Computed values

crystal & space group & case & method & remark & migration barrier for O by vacancies in all three directions [eV] \\
\hline
ScCrO3 & Pnma & - & r2SCAN+U (on a learned potential's structures, which DFT didn't relax again where its forces were small, with any size correction from that potential's own relaxations) & here with no correction for the supercell's size & 1.00 \\
Lu$_{6}$WO$_{12}$ & R$\bar{3}$, #148 & ion: O, by: vacancy, directions: 3 & r2SCAN (on a learned potential's structures, which DFT didn't relax again where its forces were small, with any size correction from that potential's own relaxations) & - & 0.97 \\
La3InO6 & Cmc21 & - & r2SCAN (on a learned potential's structures, which DFT didn't relax again where its forces were small, with any size correction from that potential's own relaxations) & - & 1.01 \\
double perovskite Sr₂FeMoO₆ & I4/m & - & r2SCAN+U (on a learned potential's structures, which DFT didn't relax again where its forces were small, with any size correction from that potential's own relaxations) & here with no correction for the supercell's size & 0.64 \\